Simulation summary

At the r2SCAN+rVV10 level, the reaction Mo(MeCp)(CO)2(NO) → C8H6MoNO3* + H* (by C-H scission; Mo(MeCp)(CO)2(NO) = dicarbonyl(methylcyclopentadienyl)(nitrosyl)molybdenum) on Cu2O(100) with 5.6 bridging OH per nm² (a model of copper's native oxide) (1.43 nm² cell) (remark: this method missed its lab check on barriers; a lower path may exist) shows an activation energy from the adsorbed state of 1.60 eV and an E_TS relative to the separated reactants of 0.69 eV.

At the r2SCAN+rVV10 level, the etch step (*O)2SiF2 + PF5(g) → (*O)SiF3 + *OPF4 (PF5 breaking the Si-O back bond; once the site has reacted with 1 HF) on low-cristobalite SiO2(101) carrying 4.9 single silanol (≡Si–OH) sites per nm² (computational cell spanning 1.63 nm² in the surface plane) (remark: this method missed its lab check on barriers; a barrierless path may exist) shows an activation barrier relative to the adsorbed reactants of 1.48 eV, a TS energy relative to isolated reactants of 1.13 eV, a reverse barrier of 0.89 eV and an overall forward barrier (maximum energy rise between any two states in reaction order) of 1.48 eV.

At the r2SCAN+rVV10 level, the etch step CH3F(g) → CH3 (on 1 N) + F (on 1 Si) (CH3F breaking its C-F bond) on uncovered (0001) surface of beta-phase Si3N4 (computational cell spanning 1.50 nm² in the surface plane) (remark: not checked against measurements; a lower path may exist; the surface is metastable, as it has a lower form) shows an activation barrier relative to the adsorbed reactants of 0.69 eV, a TS energy relative to isolated reactants of -0.54 eV and a reverse barrier of 3.97 eV.

According to rev-vdW-DF2//r2SCAN+rVV10, the ligand transfer F* + Ga(NMe2)3 → NMe2* + GaF(NMe2)2, which hands NMe2 to a top Hf atom (originally bonded to 6 F) on HfF4(100) (1.52 nm² cell) (remark: r2SCAN+rVV10 missed its lab check on barriers; a higher saddle may lie on the way; a lower path may exist) has an activation barrier relative to the adsorbed state of 0.77 eV, a transition state energy with respect to the separated reactants of -1.35 eV, a reverse barrier from the adsorbed products of 0.26 eV and an overall energy barrier, desorption included (largest energy rise from any state to any later state) of 2.12 eV.

At the HSE06-D3(BJ)//r2SCAN+rVV10 level, the reaction SiH4(g) → SiH3* + H* (dissociative adsorption) at two bonded surface atoms (bare Ge and bare Ge) on otherwise H-covered Ge(110) (1.36 nm² cell) (remark: r2SCAN+rVV10 missed its lab check on barriers) shows an activation barrier relative to the adsorbed state of 0.79 eV, an E_TS relative to separated reactants of 0.36 eV, a reverse barrier of 2.11 eV and a max(E_j − E_i) over all states i and later states j of the reaction path of 0.79 eV.

According to rev-vdW-DF2//r2SCAN+rVV10, the reaction SiH2* → SiH* + H* (further dissociation; following SiH4 → SiH3* + H* and then SiH3* → SiH2* + H*; the grafted Si is bonded to four Mo of the surface) on bare Mo(110) facet (cell cross-section 1.12 nm² parallel to the surface) (remark: not checked against measurements) has an energy barrier of 0.02 eV and a reverse barrier of 0.19 eV.

At the ωB97M-V//r2SCAN+rVV10 level, the reaction Ru(chd)(CO)3 → Ru(chd)(CO)2* + CO (neutral ligand's displacement; chd = 1,3-cyclohexadiene) on hydroxylated α-Al2O3(0001), with 15.3 bridging OH per nm² (1.37 nm² cell) (remark: not checked against measurements; a higher saddle may lie on the way; a lower path may exist; the saddle may be that of another motion) shows an activation barrier relative to the adsorbed state of 1.94 eV, an E_TS relative to separated reactants of 1.14 eV, a reverse barrier from the adsorbed products of 0.23 eV and an overall activation energy, largest rise from any state to a later one, with desorption included of 1.96 eV.

According to HSE06-D3(BJ)//r2SCAN+rVV10, the etch step (*Si)2SiBr2 + Br(g) → (*Si)SiBr3 + *Si• (Br• breaking the Si-Si back bond; once the site has reacted with 1 HBr) on Si(111) with one H bonded to every outermost Si atom (simulation cell with a 1.15 nm² cross-section parallel to the surface) (remark: this method missed its lab check on barriers; its electronic state is in doubt; semilocal DFT tends to lower or remove radicals' barriers; the path was followed in a higher electronic state; the saddle covers only a later part of the step) has a ΔE‡ relative to the initial state of -0.06 eV and a largest cumulative energy rise between any state and a later one on the reaction pathway of 0.00 eV.

At the HSE06-D3(BJ)//r2SCAN+rVV10 level, the reaction Zn (adatom) + Ga (top layer) → Zn (top layer) + Ga (adatom) (an adatom's exchange into the top layer) on clean GaN(11-20) (1.14 nm² cell) (remark: not checked against measurements) shows an energy barrier of 1.96 eV and a reverse barrier of 1.65 eV.

According to HSE06-D3(BJ)//r2SCAN+rVV10, the reaction N-H* + Ru(EtCp)(dmpd) → N-Ru(dmpd)* + EtCpH (Ru(EtCp)(dmpd) = (2,4-dimethylpentadienyl)(ethylcyclopentadienyl)ruthenium) on AlN(0001) slab in which three of every four top aluminum atoms carry NH2 and the fourth carries NH3 (cell footprint 1.00 nm²) (remark: r2SCAN+rVV10 missed its lab check on barriers; crowded by its periodic images; the polar slab has an unscreened field) has an activation energy from the adsorbed state of 3.70 eV and an E_TS relative to the separated reactants of 2.87 eV.

According to r2SCAN+rVV10, the reaction NH3 → NH2* + H* (dissociative adsorption) on Ru(0001), with a quarter layer of O in hcp hollows (2×2) (1.01 nm² cell) (remark: this method missed its lab check on barriers) has an activation barrier relative to the adsorbed state of 1.54 eV, an E_TS relative to separated reactants of -0.11 eV and a reverse barrier of 0.36 eV.

According to ωB97M-V//r2SCAN+rVV10, the reaction O-H* + WF6 → O-WF5* + HF (first ligand exchange) on hydroxylated wurtzite ZnO(0001), with 5.6 bridging OH per nm² (1.08 nm² cell) (remark: r2SCAN+rVV10 missed its lab check on barriers; a higher saddle may lie on the way; a more strongly bound state lies off this path; other bonds change too; the polar slab has an unscreened field) has an activation barrier relative to the adsorbed state of 1.74 eV.

According to HSE06-D3(BJ)//r2SCAN+rVV10, the reaction CH3* + H* → CH4(g) (recombinative desorption) at two bonded surface atoms (Ga-CH3 and N-H) on otherwise clean GaN(10-10), with one Al atom in the nearest like top site that isn't bonded to the site (cell cross-section 1.32 nm² parallel to the surface) (remark: r2SCAN+rVV10 missed its lab check on barriers) has an energy barrier of 2.46 eV and a reverse barrier from the adsorbed products of 1.00 eV.

According to RPBE//r2SCAN+rVV10, the reaction SiMe2(NMe2)2 → SiMe2(NMe2)* + NMe2* (SiMe2(NMe2)2 = bis(dimethylamino)dimethylsilane) on clean (110) facet of W (cell footprint 1.13 nm²) (remark: r2SCAN+rVV10 missed its lab check on barriers; crowded by its periodic images) has an activation energy from the adsorbed state of 0.42 eV and an E_TS relative to the separated reactants of 1.04 eV.

According to HSE06-D3(BJ)//r2SCAN+rVV10, the reaction GeH2(g) + Cl* → GeH2Cl* (insertion in a surface bond) at a surface Ge atom next to Ge on Si(001) surface with a 2×1 surface unit cell and Cl termination (cell cross-section 2.36 nm² parallel to the surface) (remark: not checked against measurements; a barrierless path may exist) has an activation barrier relative to the adsorbed state of 0.07 eV, an E_TS relative to separated reactants of -0.57 eV, a reverse barrier of 1.79 eV and a max(E_j − E_i) over all states i and later states j of the reaction path of 0.07 eV.

At the RPBE//r2SCAN+rVV10 level, the reaction NH3(g) + CH3* → NH2* + CH4(g) (exchange with a surface group; the molecule's H atom bonds to the surface group's C atom, and the rest of the molecule stays on the surface) at a surface Ga atom on +1.5% in-plane-strained GaN(0001) surface covered with H apart from the reacting site (θ_H = 0.75 ML, neighbouring Ga site occupied by H, cell area 1.08 nm²) (remark: not checked against measurements) shows an activation barrier relative to the adsorbed state of 1.49 eV, an E_TS relative to separated reactants of 0.36 eV and a reverse barrier from the adsorbed products of 0.40 eV.

According to optB88-vdW//r2SCAN+rVV10, the reaction HfCp2Cl2 → HfC10H10Cl* + Cl* (HfCp2Cl2 = dichlorobis(cyclopentadienyl)hafnium) on amorphous Ta2O5 with 4.7 OH per nm² (1.27 nm² cell) (remark: r2SCAN+rVV10 missed its lab check on barriers; one patch of a glass that a learned potential made; the slab has a lower form) has an activation energy from the adsorbed state of 0.68 eV and an E_TS relative to the separated reactants of -0.90 eV.

At the r2SCAN+rVV10 level, the reaction Al(CH3)3(g) + H* → Al(CH3)2* + CH4(g) (exchange with a surface group; the molecule's C atom bonds to the surface group's H atom, and the rest of the molecule stays on the surface) at a surface P atom on H-terminated In0.5Ga0.5P(001)-(2×2) (one hydrogen atom per dimer, 1.28 nm² surface cell) (remark: not checked against measurements; one random arrangement of the alloy) shows an activation barrier relative to the adsorbed state of 0.87 eV, an E_TS relative to separated reactants of -0.28 eV and a reverse barrier from the adsorbed products of 0.93 eV.

At the RPBE//r2SCAN+rVV10 level, the etch step Br2(g) → Br (on 1 In and 1 Zn) + Br (on 1 O) (Br2 breaking its Br-Br bond) on unpassivated surface of amorphous InGaZnO4 (computational cell spanning 1.16 nm² in the surface plane) (remark: not checked against measurements; a lower path may exist; one patch of a glass that a learned potential made) shows an activation barrier (from an intermediate) of 0.48 eV, a TS energy relative to isolated reactants of -0.04 eV, a backward barrier from a reaction intermediate of 0.11 eV and an overall forward barrier (maximum energy rise between any two states in reaction order) of 0.48 eV.

At the r2SCAN+rVV10 level, the ligand transfer F* + Al(C2H5)3 → C2H5* + AlF(C2H5)2, which hands C2H5 to a top Hf atom (originally bonded to 5 F and 1 O) on amorphous HfO2 film surface carrying 6.7 fluorine atoms per nm² (simulation cell with a 1.19 nm² cross-section parallel to the surface) (remark: this method missed its lab check on barriers; a higher saddle may lie on the way; a lower path may exist; one patch of a glass that a learned potential made; the barrier may be largely the molecule's release from another site; the surface is metastable, as it has a lower form) shows an activation barrier relative to the adsorbed state of 0.87 eV, a transition state energy with respect to the separated reactants of -0.77 eV, a reverse barrier from the adsorbed products of 1.06 eV and an overall energy barrier, desorption included (largest energy rise from any state to any later state) of 1.94 eV.

At the rev-vdW-DF2//r2SCAN+rVV10 level, the reaction O-H* + GaMe3 → O-GaMe2* + CH4 (first ligand exchange) on hydroxylated rutile SnO2(110) with 4.7 terminal OH and 4.7 bridging OH per nm² (cell cross-section 1.29 nm² parallel to the surface) (remark: r2SCAN+rVV10 missed its lab check on barriers; a higher saddle may lie on the way; sensitive to the slab's thickness) shows an activation barrier relative to the adsorbed state of 0.38 eV, an E_TS relative to separated reactants of -0.27 eV, a reverse barrier from the adsorbed products of 1.71 eV and an overall activation energy, largest rise from any state to a later one, with desorption included of 0.38 eV.

According to rev-vdW-DF2 on r2SCAN+rVV10 geometries, the reaction B-O + HCl → B-Cl + H-O of one molecule with one B-O bond in BPSG oxide with atomic ratios B/Si = 3/14 and P/Si = 2/14 (simulation cell Si28B6P4O75) (at the bond with the lowest TS energy found) (remark: barely checked against measurements; the glass is a bond-switching model; probably about 0.2 eV too low, to judge by coupled cluster on molecules; the attacked bond doesn't fully break) has a barrier to reaction from the molecule's energetically most favourable state beside the bond of 0.93 eV.

At the r2SCAN+rVV10 level, the reaction HfCp(NMe2)3 → Hf(C5H5)(NMe2)2* + NMe2* (HfCp(NMe2)3 = (cyclopentadienyl)tris(dimethylamido)hafnium) on amorphous WO3 slab with a surface OH density of 4.1 per nm², modeling the native oxide on tungsten (cell footprint 1.46 nm²) (remark: this method missed its lab check on barriers; one patch of a glass that a learned potential made) shows an activation energy from the adsorbed state of 0.29 eV and an E_TS relative to the separated reactants of -1.50 eV.

At the rev-vdW-DF2//r2SCAN+rVV10 level, the reaction BuSH → SBu* + H* (by S-H scission; BuSH = butanethiol) on disordered RuO2 adlayer on Ru(0001) with surface OH coverage of 3.8 per nm² (model of native RuOx on Ru) (cell footprint 1.57 nm²) (remark: r2SCAN+rVV10 missed its lab check on barriers; its electronic state is in doubt; one patch of a glass that a learned potential made) shows an activation energy from the adsorbed state of 0.31 eV and an E_TS relative to the separated reactants of -1.18 eV.